Crystal, Space group, System, Theory, Volume [Å³/atom]
monoclinic Ga₂Al₂GeO₈, "Cm, #8", uniaxial strain ε = -1% along [001], SevenNet-l3i5 (machine-learned potential), 11
monoclinic HfTi₂IrSi₄, "Pm, #6", biaxially strained by -1.5% in the (001) plane, DFT (PBEsol), 15